Calculated properties

formula, symmetry, system, functional, polycrystalline longitudinal sound velocity [km s⁻¹], S-wave velocity of the polycrystalline material [km s⁻¹], Debye temperature from elastic constants [K], experiment
Cs2AgInCl6 double perovskite, Fm-3m, -, PET-OMAD-S (machine-learned potential), 3.396, 1.709, 187.9, -
MgAgAs-type HfNiSn, -, -, DFT-PBEsol, 4.853, 2.801, 351.3, -
Na3YLu2S6, C2/m, -, DFT-PBEsol, 4.597, 2.728, 323.6, -
CsRbH2, P4/mmm, -, DFT-PBEsol, 2.631, 1.595, 171.4, -
zincblende GaAs, F-43m, -, DFT-PBEsol, 4.889, 2.848, 332.3, "longitudinal speed of sound = 5.12 km/s, transverse speed of sound = 3.35 km/s (single crystal, 300 K, piezoelectrically active shear mode), Debye temperature = 344 K (cubic)"
ZnTe, F-43m, -0.5% biaxial strain in the (110) plane, DFT-PBEsol, 3.855, 2.046, 225.0, "unstrained ZnTe (F-43m): longitudinal speed of sound = 3.8 km/s (298 K), Debye temperature = 223 K"
rocksalt SrS, Fm-3m, -, DFT-PBE, 5.066, 3.008, 327.5, -
B2 YRh, Pm-3m, -, PET-OMAD-S (machine-learned potential), 4.295, 1.948, 243.8, -